{"compound": "Bi1 Ga2 In1 S6", "space_group": "#15", "system": "300 K", "method": "r2SCAN meta-GGA", "wavenumber below which vibrational modes carry 50% of the heat current [1/cm]": 25, "wavenumber below which vibrational modes carry 90% of the heat current [1/cm]": 113}
{"compound": "Cl1 La1 Te1", "space_group": "#129", "system": "300 K", "method": "r2SCAN+rVV10", "wavenumber below which vibrational modes carry 50% of the heat current [1/cm]": 66, "wavenumber below which vibrational modes carry 90% of the heat current [1/cm]": 173}
{"compound": "As1 Ca1 Cu1", "space_group": "#194", "system": "300 K", "method": "r2SCAN meta-GGA", "wavenumber below which vibrational modes carry 50% of the heat current [1/cm]": 72, "wavenumber below which vibrational modes carry 90% of the heat current [1/cm]": 137}
{"compound": "bcc Fe", "space_group": "Im-3m", "system": "at 600 K", "method": "r2SCAN meta-GGA", "wavenumber below which vibrational modes carry 50% of the heat current [1/cm]": 179, "wavenumber below which vibrational modes carry 90% of the heat current [1/cm]": 247}
{"compound": "C2 Pt1 Rb2", "space_group": "#164", "system": "300 K", "method": "r2SCAN meta-GGA", "wavenumber below which vibrational modes carry 50% of the heat current [1/cm]": 78, "wavenumber below which vibrational modes carry 90% of the heat current [1/cm]": 324}
{"compound": "As1 Ni1 O4", "space_group": "#109", "system": "300 K", "method": "r2SCAN+U", "wavenumber below which vibrational modes carry 50% of the heat current [1/cm]": 105, "wavenumber below which vibrational modes carry 90% of the heat current [1/cm]": 299}
{"compound": "O6 V1 Y3", "space_group": "#36", "system": "300 K", "method": "r2SCAN+U", "wavenumber below which vibrational modes carry 50% of the heat current [1/cm]": 59, "wavenumber below which vibrational modes carry 90% of the heat current [1/cm]": 180}
{"compound": "Ca1 Nb1 O7 Si2", "space_group": "#5", "system": "300 K", "method": "r2SCAN meta-GGA", "wavenumber below which vibrational modes carry 50% of the heat current [1/cm]": 81, "wavenumber below which vibrational modes carry 90% of the heat current [1/cm]": 326}
{"compound": "Ni1 O6 Sr1 Te1", "space_group": "#149", "system": "600 K", "method": "r2SCAN+U", "wavenumber below which vibrational modes carry 50% of the heat current [1/cm]": 79, "wavenumber below which vibrational modes carry 90% of the heat current [1/cm]": 215}
{"compound": "Se4 Si1 Sr2", "space_group": "#40", "system": "300 K", "method": "r2SCAN+rVV10", "wavenumber below which vibrational modes carry 50% of the heat current [1/cm]": 33, "wavenumber below which vibrational modes carry 90% of the heat current [1/cm]": 149}
{"compound": "CaCuO2", "space_group": "Cmmm", "system": "at 300 K", "method": "r2SCAN meta-GGA", "wavenumber below which vibrational modes carry 50% of the heat current [1/cm]": 108, "wavenumber below which vibrational modes carry 90% of the heat current [1/cm]": 303}
{"compound": "Ba1 Ge1 O4 Pb1", "space_group": "#19", "system": "300 K", "method": "r2SCAN meta-GGA", "wavenumber below which vibrational modes carry 50% of the heat current [1/cm]": 27, "wavenumber below which vibrational modes carry 90% of the heat current [1/cm]": 106}
{"compound": "Ga1 O3 Sc1", "space_group": "#15", "system": "600 K", "method": "r2SCAN meta-GGA", "wavenumber below which vibrational modes carry 50% of the heat current [1/cm]": 73, "wavenumber below which vibrational modes carry 90% of the heat current [1/cm]": 202}
{"compound": "In2 O7 Ti2", "space_group": "#12", "system": "300 K", "method": "r2SCAN meta-GGA", "wavenumber below which vibrational modes carry 50% of the heat current [1/cm]": 60, "wavenumber below which vibrational modes carry 90% of the heat current [1/cm]": 156}
{"compound": "Ag2ZnGeS4", "space_group": "Pmn21", "system": "at 300 K", "method": "r2SCAN meta-GGA", "wavenumber below which vibrational modes carry 50% of the heat current [1/cm]": 28, "wavenumber below which vibrational modes carry 90% of the heat current [1/cm]": 109}
{"compound": "O7 Y2 Zr2", "space_group": "#12", "system": "300 K", "method": "r2SCAN meta-GGA", "wavenumber below which vibrational modes carry 50% of the heat current [1/cm]": 52, "wavenumber below which vibrational modes carry 90% of the heat current [1/cm]": 257}
{"compound": "Ag1 As1 Hg1 S3", "space_group": "#9", "system": "300 K", "method": "r2SCAN meta-GGA", "wavenumber below which vibrational modes carry 50% of the heat current [1/cm]": 20, "wavenumber below which vibrational modes carry 90% of the heat current [1/cm]": 111}
{"compound": "C15 TaV2", "space_group": "Fd-3m", "system": "at 600 K", "method": "r2SCAN meta-GGA", "wavenumber below which vibrational modes carry 50% of the heat current [1/cm]": 73, "wavenumber below which vibrational modes carry 90% of the heat current [1/cm]": 207}
{"compound": "ZnNi2O4", "space_group": "I41/a", "system": "at 600 K", "method": "r2SCAN+U", "wavenumber below which vibrational modes carry 50% of the heat current [1/cm]": 81, "wavenumber below which vibrational modes carry 90% of the heat current [1/cm]": 224}
{"compound": "ThRhSb", "space_group": "F-43m", "system": "at 600 K", "method": "r2SCAN+rVV10", "wavenumber below which vibrational modes carry 50% of the heat current [1/cm]": 63, "wavenumber below which vibrational modes carry 90% of the heat current [1/cm]": 116}
{"compound": "Ba3 Co1 O9 Ru2", "space_group": "#63", "system": "300 K", "method": "r2SCAN+U", "wavenumber below which vibrational modes carry 50% of the heat current [1/cm]": 57, "wavenumber below which vibrational modes carry 90% of the heat current [1/cm]": 193}
{"compound": "Co1 K2 S2", "space_group": "#72", "system": "300 K", "method": "r2SCAN+rVV10", "wavenumber below which vibrational modes carry 50% of the heat current [1/cm]": 49, "wavenumber below which vibrational modes carry 90% of the heat current [1/cm]": 118}
{"compound": "Be2 Mg1 Te3", "space_group": "#9", "system": "300 K", "method": "r2SCAN+rVV10", "wavenumber below which vibrational modes carry 50% of the heat current [1/cm]": 47, "wavenumber below which vibrational modes carry 90% of the heat current [1/cm]": 105}
{"compound": "N2 S1 Sr4", "space_group": "#63", "system": "300 K", "method": "r2SCAN meta-GGA", "wavenumber below which vibrational modes carry 50% of the heat current [1/cm]": 55, "wavenumber below which vibrational modes carry 90% of the heat current [1/cm]": 172}
{"compound": "GdY15O24", "space_group": "C2", "system": "at 600 K", "method": "r2SCAN meta-GGA", "wavenumber below which vibrational modes carry 50% of the heat current [1/cm]": 59, "wavenumber below which vibrational modes carry 90% of the heat current [1/cm]": 130}
{"compound": "As2 Cu1 O6", "space_group": "#12", "system": "300 K", "method": "r2SCAN meta-GGA", "wavenumber below which vibrational modes carry 50% of the heat current [1/cm]": 88, "wavenumber below which vibrational modes carry 90% of the heat current [1/cm]": 281}
{"compound": "Mn1 O7 P2", "space_group": "#4", "system": "600 K", "method": "r2SCAN+U", "wavenumber below which vibrational modes carry 50% of the heat current [1/cm]": 79, "wavenumber below which vibrational modes carry 90% of the heat current [1/cm]": 314}
{"compound": "As1 Sb1 Sn1 Zn1", "space_group": "#9", "system": "300 K", "method": "r2SCAN+rVV10", "wavenumber below which vibrational modes carry 50% of the heat current [1/cm]": 32, "wavenumber below which vibrational modes carry 90% of the heat current [1/cm]": 84}
{"compound": "Ga1 S3 Sc1", "space_group": "#62", "system": "600 K", "method": "r2SCAN meta-GGA", "wavenumber below which vibrational modes carry 50% of the heat current [1/cm]": 47, "wavenumber below which vibrational modes carry 90% of the heat current [1/cm]": 118}
{"compound": "La1 O2 Rb1", "space_group": "#166", "system": "600 K", "method": "r2SCAN meta-GGA", "wavenumber below which vibrational modes carry 50% of the heat current [1/cm]": 78, "wavenumber below which vibrational modes carry 90% of the heat current [1/cm]": 174}
{"compound": "Mg1 S1", "space_group": "#160", "system": "300 K", "method": "r2SCAN meta-GGA", "wavenumber below which vibrational modes carry 50% of the heat current [1/cm]": 93, "wavenumber below which vibrational modes carry 90% of the heat current [1/cm]": 171}
{"compound": "Nd3Si2O8Cl", "space_group": "C2/c", "system": "at 300 K", "method": "r2SCAN meta-GGA", "wavenumber below which vibrational modes carry 50% of the heat current [1/cm]": 47, "wavenumber below which vibrational modes carry 90% of the heat current [1/cm]": 318}